First-principles data

LaVN2 in P4/mmm by PET-OMat-S (machine-learned potential) (remark: not the ground state) → heat of formation -0.55 eV per atom
In3Ga2AlP6 in Cm by PBEsol+D3(BJ) (remark: doubtful: it includes the strain energy of another functional's geometry) → heat of formation -0.25 eV per atom
ordered ReS0.75Se0.5Te0.75 in P3m1 by PBEsol (remark: doubtful: it includes the strain energy of another functional's geometry) → heat of formation -0.05 eV per atom
SrAl2TiO6 in R32 by PBEsol (remark: doubtful: it includes the strain energy of another functional's geometry) → heat of formation -2.89 eV per atom